Simulation summary

formula, functional, shortest bond from adsorbate C to surface Ir [Å], shortest bond from adsorbate O to surface Ir [Å], longest C-C bond length within the adsorbate [Å], longest C-O bond length within the adsorbate [Å]
CH2C(O)CHC(CH)O adsorbed on Ir(100), rev-vdW-DF2, 2.04, 2.09, 1.49, 1.35